DFT results

| formula | system | method | remark | dissociation energy at 0 K [eV] |
|---|---|---|---|---|
| gas-phase dissociation ZnMe(OiPr)⁺ → ZnMe⁺ + OiPr | - | ωB97M-V//ωB97X-D3(BJ) | not checked against measurements | 2.25 |
| gas-phase dissociation Hacnac⁺ → CH3C(O)CHC(CH3)NH⁺ (rearranged) + CH3 | parent molecule: 4-methylamino-3-penten-2-one | ωB97M-V//ωB97X-D3(BJ) | not checked against measurements | 3.31 |
| the gas-phase dissociation MgCl(OEt)⁺ → Mg(OEt) + Cl⁺ | - | ωB97M-V//ωB97X-D3(BJ) | not checked against measurements | 8.63 |
| gas-phase dissociation MoO2Cl2(OH2)⁻ (in loosely held pieces) → MoOCl2(OH2)⁻ (as loosely held pieces) + O | - | ωB97M-V//ωB97X-D3(BJ) | not checked against measurements | 6.36 |
| gas-phase dissociation SnEtCl3⁻ → SnEtCl2 + Cl⁻ | - | ωB97M-V//ωB97X-D3(BJ) | not checked against measurements | 1.92 |
| breakup of the free negative ion SbO2F⁻ into SbO2 and F⁻ fragments | - | ωB97M-V//ωB97X-D3(BJ) | not checked against measurements; unsure, as CCSD(T) disagrees | 3.72 |
| the gas-phase dissociation SiOCl⁻ → SiCl⁻ + O | - | ωB97M-V//ωB97X-D3(BJ) | not checked against measurements | 7.66 |
| gas-phase dissociation InH2(NEtMe)⁺ → InH(NEtMe) + H⁺ | - | ωB97M-V//ωB97X-D3(BJ) | not checked against measurements | 9.24 |
| gas-phase dissociation Hf(NMe2)2(OiPr)⁺ → Hf(NMe2)(OiPr)⁺ + NMe2 | - | ωB97M-V//ωB97X-D3(BJ) | not checked against measurements | 4.18 |
| gas-phase dissociation InH(NEtMe)⁻ → InH + NEtMe⁻ | - | ωB97M-V//ωB97X-D3(BJ) | not checked against measurements | 2.13 |
| gas-phase dissociation InMe2(CH2tBu)⁺ → InMe(CH2tBu) + CH3⁺ | - | ωB97M-V//ωB97X-D3(BJ) | not checked against measurements | 4.91 |
| gas-phase dissociation La(vinyl)Cl2⁻ → La(vinyl)Cl⁻ (rearranged) + Cl | - | ωB97M-V//ωB97X-D3(BJ) | not checked against measurements | 5.62 |
| the gas-phase dissociation CoBr(CO)2⁻ → CoBr(CO)⁻ + CO | - | ωB97M-V//ωB97X-D3(BJ) | not checked against measurements; unsure, as CCSD(T) disagrees; spin-contaminated | 0.76 |
| the gas-phase dissociation HfCpBr3⁺ → HfCpBr2 + Br⁺ | - | ωB97M-V//ωB97X-D3(BJ) | not checked against measurements | 6.74 |
| gas-phase dissociation Ta(NtBu)(NMe2)⁻ → Ta(NtBu)⁻ + NMe2 | - | ωB97M-V//ωB97X-D3(BJ) | not checked against measurements | 3.92 |
| the gas-phase dissociation GeF2Br2⁻ → GeF2Br + Br⁻ | - | ωB97M-V//ωB97X-D3(BJ) | not checked against measurements | 2.08 |